With GGA-PBEsol, we obtain for Ba3Pb5O8 (barium lead oxide) in I4mm an energy at which optical absorption first reaches 10 per micrometre of 2.529 eV, a reflectivity at 589 nm of 27.75 %, a n(589 nm) of 3.200, an absorption index k at 589 nm of 0.275, a n(193 nm) of 1.555 and an absorption index k at 193 nm of 1.432.

With HSE, we obtain for TlCrO2Cl2 in Pmm2 (spins alternating (100) planes) a computed band-gap energy of 2.78 eV.

With SevenNet-l3i5 (machine-learned potential), we obtain for Sr2CuGaO3S in P4/nmm (+3.6% shear strain between [001] and [110]) a strain energy of 2.901 meV atom⁻¹ and a shear stress σs of 1.713 GPa.

Calculations on chromium diarsenide in Pnnm (spins up-down-up-down) with TM yield an average DOS within approximately ±0.4 eV of the Fermi level of 0.411 states/eV per atom, a maximum local spin moment of 1.811 μ_B and a magnetic energy difference ΔE vs. the FM-start calculation of 67.74 meV per Cr atom.